1. cubic CCo3Sc(100) surface [Pm-3m, #221]: r²SCAN E_surf 2.23 J m-2
2. monoclinic Er3Pr2Se6(10-1) surface [C2/m, #12]: r²SCAN+rVV10 E_surf 0.69 J m-2
3. monoclinic In3S2Se2(40-1) surface [C2/m, #12]: r²SCAN+rVV10 E_surf 0.36 J m-2
4. MAX-phase chromium aluminum carbide(20-23) surface, treated as non-magnetic: PBEsol E_surf 2.59 J m-2